Simulation summary

compound & space group & system & method & remark & result \\
\hline
indium gallium oxide (amorphous, 3 In per 1 Ga) & - & O atom (bonded to 3 In and 1 Ga at 2.05 to 2.24 Å), melt-quench model no. 5, without defects & r2SCAN with semicore states & such values missed their lab check; a learned potential made the glass & quadrupole coupling C_Q of ¹⁷O 1.49 MHz \\
gas-phase ligand exchange via proton transfer Co(CH2CHCH2)(CO)3 + HN(CH3)2 → Co(N(CH3)2)(CO)3 + CH3CHCH2 & - & - & ωB97X-D3(BJ) & a ground state's spin is unsure & Co-N distance (new bond in the first product) 1.85 Å; Co-N Mayer bond order (new bond in the first product) 0.86; Hirshfeld charge on the Co in the first product 0.07 e \\
silicon (100)-(2×1) surface, dimer dangling bonds each saturated by one H & - & reaction Si-H* + VOCl3 → Si-VOCl2* + HCl (ligand exchange on a hydrogen-ended surface), A = 1.18 nm² per surface cell & HSE06-D3(BJ)//r2SCAN+rVV10 with a ωB97M-V cluster correction & not checked against measurements & adsorption energy before reaction (negative if bound) -0.49 eV; reaction energy (from the separated reactants to the separated products) 0.26 eV; reaction energy (from the separated reactants to the adsorbed products, before desorption) 0.58 eV \\
intermediate complex in the gas-phase oxidative addition reaction of CoH(PF3)3 with H2 yielding CoH3(PF3)3 & - & singlet state, after bond formation but before bond cleavage & r2SCAN-D4//ωB97X-D3(BJ) (ωB97X-V for some structures) & not checked against measurements & enthalpy at 298 K relative to the separated reactants -97.6 kJ/mol \\
bare Pd(111) & - & C atom (bonded to 3 H and N; one of 4 alike) of intact adsorbed SiMe2(NMe2)2, coverage 0.95 per nm² & r2SCAN ΔSCF on r2SCAN+rVV10 geometries & not checked against measurements & core-level C 1s binding-energy shift (relative to C bonded to 3 H and N in gaseous SiMe2(NMe2)2, after adding the adsorbate-free surface's work function) -0.29 eV; initial-state part of the C 1s shift (relative to C bonded to 3 H and N in gaseous SiMe2(NMe2)2, after adding the adsorbate-free surface's work function) 2.06 eV; final-state (screening) part of the C 1s shift (relative to C bonded to 3 H and N in gaseous SiMe2(NMe2)2, after adding the adsorbate-free surface's work function) -2.35 eV \\
O vacancy with 2 N in place of 2 O beside it near the interface of monoclinic HfO2(001) on amorphous SiO2 & - & defect depth 0.2 Å from interface 1, host m-HfO2 & HISS & one site in one model; a metastable level in HSE06; involves a charge at which two N have bonded as N2 or its anion; a nearby site is lower; a lower state of another sort isn't counted; the defect moves or rebonds away from this site; includes a wider rearrangement of the stack; the same calculation in HSE06 missed its lab check & transition level above valence band of monoclinic HfO2 (+4/+3) 2.47 eV \\
Co(CO)3(NO) on clean monoclinic ZrO2(-111) & - & associative (non-dissociative) adsorption at 0.75 nm⁻² & ωB97M-V//r2SCAN+rVV10 & not checked against measurements & adsorption energy (negative if bound) -1.43 eV \\
Ag(111) surface, no adsorbates or surface termination groups & - & reaction H2 → H* + H* (dissociative adsorption), A = 1.15 nm² per surface cell & transition-state theory on r2SCAN+rVV10 & this method missed its lab check on barriers & log10 of the rate of crossing the barrier in s⁻¹ (from the gas at 1 Torr, per free site, 100 °C) -8.6; log10 of the rate of crossing the barrier in s⁻¹ (from the gas at 1 Torr, per free site, 200 °C) -5.9; log10 of the rate of crossing the barrier in s⁻¹ (from the gas at 1 Torr, per free site, 300 °C) -4.1; log10 of the rate of crossing the barrier in s⁻¹ (from the gas at 1 Torr, per free site, 400 °C) -2.8 \\
amorphous SiO2 slab bearing 1.4 free OH groups per square nanometer & - & one impact of a neutral 25 eV Kr atom, incident along the normal, aimed at a point 0.1 Å from the highest Si atom, on a line that passes 1.28 Å from O at the top and 1.96 Å from H 0.1 Å above the top, slab at 0 K, depths below the host's highest atom, negative above it & r2SCAN molecular dynamics & the total energy wasn't well conserved; one trajectory, not a mean; a learned potential made the glass & gain in potential energy (at 121.3 fs) 13.77 eV; gain in potential energy (at 161.8 fs) 14.44 eV; gain in potential energy (at 203.2 fs) 13.93 eV; gain in potential energy (at 284 fs) 11.48 eV; gain in potential energy (at 324.5 fs) 10.34 eV; gain in potential energy (at 365 fs) 10.28 eV \\
amorphous Ga2O3 & - & Ga atom (bonded to 4 O and 1 H; to 4 O without the defect; 1.70 Å from the defect) at an O vacancy holding one H (charge +1; as H on metal; the missing O was bonded to 3 Ga; nearest metals Ga at 1.7 Å, Ga at 2.1 Å, Ga at 2.3 Å, Ga at 3.3 Å and Ga at 3.3 Å) & r²SCAN & not checked against measurements; a learned potential made the glass; without the cell's charged background, about 0.2 eV higher per unit of positive charge; with the core hole its sign may differ & initial-state Ga 1s binding-energy shift (relative to its element's mean in the defect-free film) 0.13 eV; initial-state Ga 1s binding-energy shift (relative to the same atom without the defect) -0.13 eV \\
substrate-free film of 6 cation layers cut parallel to (0001) from a wurtzite-type ZnO crystal (P63mc) & - & 2×2 in-plane supercell, A = 36 Å², 2 NH2⁻ added to the positive termination and an equal number of H⁺ to the negative one & LDA on r2SCAN+rVV10 geometries & not checked against measurements; the bare film is only metastable & energy change from the bare film (per pair of charges put on the faces, taking up NH3, negative if favorable) -2.410 eV \\
PH3 adsorbed on bare TaC(100) & - & coverage 0.78 per nm², intact & r2SCAN+rVV10 & - & shortest bond from adsorbate P to surface Ta 2.61 Å; largest change in P-H bond length on adsorption -0.006 Å \\
amorphous In2O3 & - & O atom (bonded to 4 In; 2.47 Å from the defect) at interstitial H (charge -1; as H on metal; nearest metals In at 1.7 Å, In at 2.2 Å, In at 2.6 Å, In at 2.8 Å and In at 2.9 Å) & r²SCAN & not checked against measurements; a learned potential made the glass; usually not the lowest form at this charge; without the cell's charged background, about 0.2 eV higher per unit of positive charge; with the core hole its sign may differ & initial-state O 1s binding-energy shift (relative to its element's mean in the defect-free film) -0.19 eV; initial-state O 1s binding-energy shift (relative to the same atom without the defect) -0.22 eV \\
Ir(111)/Pca2_1-Hf0.5Zr0.5O2(111)/Ir(111) junction in short circuit & - & 6 cation planes thick, ordered alloy, fcc Ir strained to fit the film, abrupt single-domain model, polarization counted from cubic fluorite, with 1 O added for each outermost cation at its top interface, polarized toward the top interface, at the interface that the polarization points away from & r2SCAN+rVV10 & not checked against measurements & areal density of contacts from the film's O to the electrode's Ir 8.8 per nm²; shortest length of contacts from the film's O to the electrode's Ir 1.98 Å; mean length of contacts from the film's O to the electrode's Ir 2.14 Å; areal density of contacts from the film's Hf to the electrode's Ir 15.5 per nm²; shortest length of contacts from the film's Hf to the electrode's Ir 3.02 Å; mean length of contacts from the film's Hf to the electrode's Ir 3.46 Å \\
indium gallium oxide (amorphous, 1 In per 5 Ga) & - & Ga atom (neighbours O at 1.79, 1.80, 1.85 and 1.95 Å; nearest metal Ga at 2.73 Å; 2.97 Å from the defect) at interstitial H (charge +1; as a hydroxyl; nearest metals Ga at 2.4 Å, In at 2.6 Å, Ga at 2.7 Å, Ga at 2.9 Å and Ga at 3.0 Å) & HSE06 ΔSCF on r2SCAN geometries & not checked against measurements; a learned potential made the glass; without the cell's charged background, about 0.2 eV higher per unit of positive charge & core-level Ga 2p binding-energy shift (relative to its element's mean in the defect-free film) 0.02 eV \\
a-LaAlO3 & - & reaction Al-O + H2 → Al-H + H-O of one molecule with one Al-O bond, at the transition state, for one typical 1.78 Å Al–O bond, with the attacked Al bonded to 4 O and the leaving O to 2 Al and 1 La at 114° and 122° to the bond & r2SCAN+rVV10 & a learned potential made the glass; other bonds change too & imaginary wavenumber with the rest of the glass held still 281 cm-1; distance from the attacked Al to the leaving O 2.81 Å; distance from the attacked Al to the molecule's attacking H 1.78 Å; distance from the molecule's attacking H to the transferred H 0.83 Å; distance from the leaving O to the transferred H 1.53 Å \\
reaction MoCp2Cl2* → MoCp2Cl* + Cl* on Mo(110) precovered with 1.7 (Cp) per nm² & - & in-plane cell area 1.75 nm² & r2SCAN+rVV10//rev-vdW-DF2 & the same calculation in rev-vdW-DF2 missed its lab check on clean surfaces' barriers; an adsorbed state may be short-lived; the path may rise further; only an estimate, as no saddle converged; further bonds break past the saddle & activation barrier from the adsorbed reactant 0.62 eV \\
arsenic dangling bond with two Ga neighbours and one Al neighbour plus an added F atom, near an Al2O3/GaAs(001) (As-terminated) interface & - & within GaAs at 1.0 Å from interface 2, formed by Al2O3 and the lower GaAs(001) surface terminated by arsenic & TASK & one site in one model; one charge is only metastable; a lower structure may be missing; the passivant also bonds to other atoms; the passivant doesn't stay bonded at the defect; includes a wider rearrangement of the stack; the defect moves or rebonds away from this site; the same calculation in HSE06 missed its lab check & transition level above valence band of GaAs (0/-1) -0.17 eV \\
SiC & F-43m & He interstitial at the C-core 90° Shockley partial dislocation, Burgers vector 1/6⟨112⟩, line along ⟨110⟩, glide plane (111), core structure: glide set, with the double-period reconstruction, one defect per 12.3 Å of line & r²SCAN & - & distance from He to its nearest atom (at the core, charge 0) 2.07 Å; Löwdin charge of He (at the core, charge 0) 0.10 e; distance of its best site from the core's centre (charge 0) 1.7 Å; excess Voronoi volume of its best site in the clean core (charge 0) 3.8 % \\
pristine MgO (100) facet & - & W atom (in F5W; bonded to 5 F, and to 2 O of the surface) of the adsorbed product of the step WF6 → WF5* + F*, areal coverage of 0.71 per square nanometer & r2SCAN+rVV10 & the product may have lower forms & shortest bond length W-F 1.87 Å; longest bond length W-F 2.02 Å; shortest bond length W-O (to the surface) 1.73 Å; longest bond length W-O (to the surface) 2.24 Å; height above the adsorbate-free surface's top heavy atom 2.5 Å \\
Ni3Si & Pm-3m & Al impurity, element-rich limits at μi = μi(pure element) or where a vacancy formation energy reaches zero, other compounds neglected & r²SCAN & this method missed its lab check; this route is in doubt & equilibrium activation energy of diffusion by Ni vacancies, from its most stable site (Ni-rich) 3.78 eV; equilibrium activation energy of diffusion by Ni vacancies, from its most stable site (Si-rich) 2.00 eV \\
reaction Cu(CH3C(O)CHC(CH2)O)(P(CH3)3)* → Cu(P(CH3)3)* + CH3C(O)CHC(CH2)O* on Al/Cu-terminated η2-CuAl(001) (axes b < c < a) & - & - & r2SCAN+rVV10//rev-vdW-DF2 & this method puts whole depositions too far uphill; a bond is so stretched that an adsorbate may be little more than its pieces & reaction energy (each species adsorbed separately) -0.23 eV \\
isolated Mo atom adsorbed at the B-type ledge of Os(0001) (triangular microfacet geometry) & - & - & PBEsol & the same calculation in r2SCAN+rVV10 missed its lab check on barriers & hopping barrier on the upper terrace 0.680 eV; hopping barrier along the step's foot 0.821 eV; barrier for descending the step by a hop, from its upper edge 0.838 eV; Ehrlich-Schwoebel barrier by a hop (descent saddle less terrace saddle) 0.306 eV; barrier for descending the step by exchange, from its upper edge 1.101 eV; Ehrlich-Schwoebel barrier by exchange (descent saddle less terrace saddle) 0.570 eV \\
hydroxylated anatase TiO2(001) slab with 4.7 terminally bound OH per nm² of surface & - & surface Ti atom (bonded to 5 O, and to N of the adsorbate; 1.5 Å below the adsorbate-free surface's top heavy atom) beside intact adsorbed SiMe2(NMe2)2, areal coverage of 0.78 per square nanometer & PBEsol ΔSCF on r2SCAN+rVV10 geometries & its lab check passed, but had no case like this; the real surface's full reconstruction is left out; its calibration, in a metal, may not carry over; at best metastable, as a reacted form is lower; less sure, as electrons probably drifted into a level that the hole pulls down; less sure for a transition metal in a compound & core-level Ti 2p3/2 binding energy (from the vacuum level of the adsorbate-free surface, calibrated to one measured line) 462.89 eV \\
5-atom Sn cluster on the bare TiC(100) surface & - & minimum-energy configuration found, non-reacted with the surface & r2SCAN+rVV10 & this method missed its lab check; a larger cell may hold a lower, longer shape & binding energy per atom against isolated adatoms (positive if bound) 0.97 eV; energy to detach one atom as an isolated adatom 0.84 eV; binding energy per atom against free atoms (positive if bound) 3.84 eV; energy to split into adsorbed clusters of 3 and 2 atoms 0.95 eV \\
a single Ti adatom on Ir(111) under 1.5% of biaxial compression & - & - & PBEsol & not checked against measurements & hopping diffusion barrier in the easiest direction 0.388 eV \\
reaction Al(N(CH3)2)2(Cp)* → Al(N(CH3)2)2* + (Cp)* on Al/Cu-terminated θ-CuAl2(101) & - & - & r2SCAN+rVV10//rev-vdW-DF2 & the same calculation in rev-vdW-DF2 missed its lab check; the surface itself rearranges; the saddle has no imaginary mode on a rigid slab & activation barrier from the adsorbed reactant 0.35 eV \\
otherwise unpassivated InN(11-20) surface & - & reaction H2(g) + CH3* → H* + CH4(g) (exchange with a surface group; the molecule's H atom bonds to the surface group's C atom, and the rest of the molecule stays on the surface) at a surface In atom, adjacent N-H group, surface supercell of 1.40 nm² & transition-state theory on HSE06-D3(BJ)//r2SCAN+rVV10 & not checked against measurements & log10 of the rate of crossing the barrier in s⁻¹ (from the gas at 1 Torr, per free site, 400 °C) -5.1; log10 of the rate of crossing the barrier in s⁻¹ (from the gas at 1 Torr, per free site, 550 °C) -3.6; log10 of the rate of crossing the barrier in s⁻¹ (from the gas at 1 Torr, per free site, 700 °C) -2.6 \\
bare, unpassivated amorphous Al2O3 & - & C atom (bonded to 2 H, C and Zn, and to Al of the surface) of intact adsorbed ZnEt2, areal coverage of 0.90 per square nanometer & PBEsol ΔSCF on r2SCAN+rVV10 geometries & its lab check passed, but had no case like this; one small patch, and a learned potential made the glass; at best metastable, as a reacted form is lower; a bond of the surface opens & core-level C 1s binding energy (from the vacuum level of the adsorbate-free surface, calibrated to one measured line) 289.85 eV \\
a-TiSi2O6 & - & reaction Si-O + NH3 → Si-NH2 + H-O of one molecule with one Si-O bond, at a representative 1.6 Å Si–O bond, with the attacked Si coordinated by 4 O, and the leaving O by 1 Si and 2 Ti at 100° and 151° to that bond & r2SCAN on r2SCAN+rVV10 geometries & not checked against measurements; a learned potential made the glass; other bonds change too; the search is unsure in glasses with a metal; includes a lasting rearrangement of the glass & energy of the molecule beside the bond before it reacts (relative to the free gas and the empty glass) -0.11 eV \\
In-Ga-Zn oxide (amorphous, 1:1:4 metal atomic ratio) & - & O atom (bonded to 2 In and 2 Zn; 2.98 Å from the defect) at an O vacancy holding two H (charge +2; as one H on metal and a hydroxyl; the missing O was bonded to 2 In and 2 Zn; nearest metals In at 1.9 Å, Zn at 2.1 Å, Zn at 2.2 Å, Ga at 3.1 Å and In at 3.2 Å) & r²SCAN & such values missed their lab check; a learned potential made the glass & quadrupole coupling C_Q of ¹⁷O -3.64 MHz; field-gradient asymmetry η 0.64 \\
gaseous SbH2(OtBu) & - & name: (tert-butoxo)dihydridoantimony & ωB97M-V//ωB97X-D3(BJ) & not checked against measurements & vertical ionization energy 9.44 eV; adiabatic electron affinity 0.09 eV; anion vertical detachment energy 1.64 eV \\